Simulation summary

We ran DFT (LDA) on tetragonal RhPdBi4(101) surface in P4/mmm (7.7 Å thick) and found that its density of states within about 0.2 eV of the Fermi energy is 0.542 states/eV per atom.
We ran DFT-HSE06 on the (11-20) surface of Cd3ZnS2Te2 in P3m1 (6.4 Å film) and found that its nearest-neighbor distance averaged over all atoms is 2.494 Å, its film thickness measured between the outermost atomic centers is 5.094 Å and its shortest interatomic distance is 2.257 Å.
We ran rVV10 on Sb substituting for Te in W2Se3Te in Pmm2 (1 in 4) and found that its calculated largest energy gap near the Fermi level is 0.563 eV and its calculated HOMO-LUMO gap is 0.000 eV.
We ran BEEF-vdW on hexagonal Nb4AlGeC2 in P-6m2 and found that its density of states within about 0.4 eV of the Fermi energy is 0.428 states/eV per atom.
When the (110) surface of CdZnS2 in I-42d (7.9 Å film) is calculated with DFT-HSE06, the surface energy per unit area is 0.42 J/m².
We ran DFT-PBEsol on Ge substituting for Al in HfRh4Zn2Al in P4/mmm (1 in 4) and found that its density of states within about 0.4 eV of the Fermi energy is 0.218 states/eV per atom.
When tetragonal Mg10NiRh7Bi2 in I4/mmm (short dopant–dopant distance) is calculated with r²SCAN+SOC (remark: doubtful: it includes the strain energy of another functional's geometry), the energy change ΔE on forming the pair from isolated defects is 0.029 eV.
When a two-dimensional crystal of rhombohedral Zr3TiTe8 in R-3m (2-layer slab) is calculated with r²SCAN+D3(BJ) (remark: doubtful), the density of states within about 0.2 eV of the Fermi energy is 0.203 states/eV per atom.
When a neutral Mg-site vacancy in hexagonal Ca5Mg in P-62m (36-atom supercell) is calculated with HSEsol, the density of states within about 0.4 eV of the Fermi energy is 0.862 states/eV per atom.
We ran PET-OMat-S (machine-learned potential) on tetragonal PdRh3Ni4As2P2 in I4mm and found that its cell volume per atom is 12.9 Å³/atom.
We ran r²SCAN+rVV10 on rhombohedral Na3GaF6 in R-3 and found that its calculated largest energy gap near the Fermi level is 7.123 eV and its calculated HOMO-LUMO gap is 7.123 eV.
We ran vdW-DF2 on the (10-10) surface of MgYNi2Ga2 in P-3m1 (14.4 Å film) and found that its work function Φ is 4.69 eV.
When rhombohedral Ba2AuO2F in R-3m is calculated with DFT-r2SCAN, the B0 is 46 GPa.
When tetragonal ZnHfN2(110) surface in I-42d (6.6 Å thick) is calculated with DFT-HSE06, the ionization energy is 4.42 eV.
We ran SG4 on Y3Pd2Cu in P-3m1 and found that its density of states within about 0.4 eV of the Fermi energy is 0.683 states/eV per atom.
When tetragonal Pd12Sn3Bi in P4/mmm is calculated with r²SCAN+D3(BJ)-ATM, the density of states within about 0.4 eV of the Fermi energy is 0.285 states/eV per atom.